Relaxed structures from a DFT study of Sc on Si's site next to interstitial F in SiC (P63mc); 4H polytype, on the Si site with 4 C at 1.88 to 1.89 Å

They can include metastable forms, forms that only their symmetry keeps from distorting, and reference structures, such as a clean host or a free molecule. Many lattices were held, and may come from another functional. Learned potentials proposed many of the starting structures, and made any amorphous part.

A supercell with the defect (80 C, 1 F, 1 Sc and 79 Si atoms, charge -2), relaxed in r2SCAN:
161
Lattice="-6.1558 10.6622 0 7.6948 -2.6655 -10.0772 -12.3116 -5.3311 0" pbc="T T T"
Si -6.152 -5.335 -10.075
Si -1.519 -2.678 -10.065
Si 4.617 -2.664 -10.07
Si 0.007 0.003 -10.074
Si -10.765 2.663 -10.074
Si -1.537 2.657 -10.069
Si 1.537 2.666 -10.075
Si -3.083 5.331 -10.067
C -3.085 -5.356 -8.208
C -6.157 -5.34 -8.186
C -7.708 -2.663 -8.194
C -4.674 -2.684 -8.242
C -1.459 -2.712 -8.217
C 1.571 -2.656 -8.205
C 4.627 -2.665 -8.184
C -9.23 0 -8.188
C -6.159 -0.001 -8.192
C 0.02 0.02 -8.206
C 3.084 0.005 -8.189
C -3.092 0.052 -8.239
C -10.772 2.657 -8.188
C -7.693 2.661 -8.19
C -4.623 2.666 -8.191
C -1.537 2.669 -8.18
C 1.543 2.675 -8.189
C -6.15 5.303 -8.206
C -3.082 5.328 -8.179
C 0 5.33 -8.193
Si -4.615 -6.232 -7.55
Si -6.17 -3.557 -7.567
Si 0.054 -3.584 -7.582
Si -7.691 -0.887 -7.557
Si 1.536 -0.882 -7.561
Si 4.618 -0.89 -7.556
Si -9.231 1.776 -7.558
Si -6.157 1.77 -7.556
Si -3.084 1.783 -7.563
Si 3.073 1.783 -7.558
Si -7.702 4.444 -7.561
Si -4.623 4.433 -7.553
Si -1.539 4.443 -7.557
Si 1.541 4.449 -7.56
Si -3.068 7.111 -7.554
Si 0.004 7.101 -7.559
Si -3.12 -3.57 -7.545
Si -4.605 -0.899 -7.546
Si -1.546 -0.847 -7.547
Si 0.007 1.783 -7.55
F -2.962 -1.848 -6.757
C -7.697 -6.224 -5.664
C -3.335 -3.797 -5.702
C -6.218 -3.562 -5.667
C -9.247 -3.547 -5.663
C -10.762 -0.862 -5.663
C -7.706 -0.887 -5.659
C 1.551 -0.876 -5.664
C -1.456 -0.552 -5.703
C -12.316 1.751 -5.664
C -9.23 1.775 -5.662
C -6.164 1.778 -5.659
C -3.103 1.821 -5.664
C 0.043 1.857 -5.657
C -10.816 4.357 -5.657
C -7.7 4.43 -5.664
C -4.617 4.423 -5.66
C -1.543 4.446 -5.663
C -5.986 7.015 -5.746
C -3.046 7.113 -5.662
C -4.668 -0.864 -5.619
Sc -1.611 -2.625 -5.189
Si -6.147 5.333 -5.055
Si -4.604 7.989 -5.057
Si -9.23 -5.329 -5.044
Si -6.159 -5.342 -5.048
Si -7.716 -2.665 -5.04
Si -4.665 -2.709 -5.04
Si -10.757 -2.626 -5.038
Si -9.23 0.009 -5.038
Si -6.174 0.009 -5.016
Si -3.064 0.054 -5.039
Si 0.049 0.087 -5.024
Si -10.788 2.623 -5.036
Si -13.839 2.661 -5.045
Si -7.693 2.667 -5.041
Si -4.624 2.672 -5.039
Si -1.54 2.672 -5.048
Si -9.286 5.244 -5.021
Si -3.085 5.333 -5.048
Si -0.006 5.322 -5.04
C -9.23 -5.33 -3.154
C -12.315 -0.005 -3.151
C -13.85 2.665 -3.158
C -7.695 2.664 -3.15
C -1.541 2.665 -3.154
C -12.311 5.327 -3.156
C -6.161 5.334 -3.155
C -3.084 5.331 -3.157
C -4.617 7.999 -3.157
C -10.766 -2.658 -3.15
C -7.698 -2.665 -3.149
C -4.627 -2.673 -3.138
C -9.232 0.001 -3.147
C -6.165 0.004 -3.13
C -3.079 0.008 -3.139
C 0.018 0.016 -3.132
C -10.775 2.65 -3.145
C -4.622 2.667 -3.148
C -9.241 5.306 -3.131
C -7.702 8 -3.013
Si -10.764 -4.439 -2.512
Si -7.691 -4.446 -2.525
Si -12.312 -1.783 -2.522
Si -9.231 -1.777 -2.515
Si -6.156 -1.779 -2.514
Si -3.075 -1.781 -2.506
Si -13.857 0.889 -2.529
Si -10.773 0.879 -2.508
Si -7.695 0.893 -2.51
Si -4.614 0.891 -2.516
Si -1.534 0.886 -2.518
Si -9.234 3.545 -2.509
Si -15.393 3.552 -2.526
Si -12.313 3.551 -2.526
Si -6.157 3.561 -2.523
Si -3.079 3.553 -2.523
Si -10.77 6.213 -2.516
Si -7.702 6.229 -2.514
Si -4.625 6.224 -2.528
Si -6.167 8.884 -2.516
C -10.763 -4.445 -0.625
C -12.311 -1.787 -0.635
C -9.232 -1.785 -0.631
C -6.159 -1.777 -0.62
C -13.859 0.892 -0.643
C -10.769 0.879 -0.618
C -7.688 0.895 -0.627
C -4.61 0.895 -0.624
C -1.535 0.886 -0.62
C -9.23 3.548 -0.625
C -15.387 3.553 -0.63
C -12.317 3.554 -0.64
C -6.15 3.558 -0.63
C -3.074 3.555 -0.625
C -13.847 6.213 -0.633
C -10.772 6.216 -0.616
C -7.697 6.203 -0.609
C -4.619 6.222 -0.629
C -9.25 8.893 -0.602
C -6.142 8.891 -0.611
Si -10.77 -2.672 0
Si -7.697 -2.675 -0.003
Si -12.326 -0.006 -0.013
Si -6.148 0.006 -0.003
Si -16.926 2.669 0.001
Si -13.85 2.664 -0.001
Si -10.778 2.671 -0.009
Si -4.615 2.669 0
Si -15.386 5.328 0
Si -12.313 5.326 0
Si -3.081 5.335 -0.004
Si -7.696 7.995 -0.014
